Simulation summary

formula	system	method	remark	interatomic distance from N averaged over its first nearest neighbors (1NN) [Å]	off-centre displacement of nitrogen [Å]	mean nearest-neighbour distance at the substitution site in the pristine host [Å]
ZnTe (F-43m) with N on 3.12% of the Te sites (5.6×10²⁰ cm⁻³)	periodic array of neutral dopants, at the undoped r2SCAN+rVV10 lattice, site symmetry -43m	r2SCAN meta-GGA	not checked against measurements	1.985	0.00	2.633